{"formula": "LiInS2", "sg": "Pmn21", "experimental value": "LiInS2 (Pna21): thermal conductivity 0.076 W/(cm K), or 7.6 W/(m K)", "xc": "PET-OMAD-S (machine-learned potential)", "lowest optical-branch frequency at the BZ center (negative for an imaginary mode) [cm-1]": 56.93, "average κ_L at room temperature [W/m·K]": 5.343, "directionally averaged lattice thermal conductivity at room temperature without isotope scattering [W/m·K]": 5.372}
{"formula": "cubic TiCrNiAl", "sg": "#216", "case": "+2.4% uniaxial strain along [001], other dimensions held", "xc": "PBEsol", "lowest optical-branch frequency at the BZ center (negative for an imaginary mode) [cm-1]": 202.6}